Calculated properties

r2SCAN+SOC run on PtAl3 [P2_1/m] finished: volume = 15 A^3/atom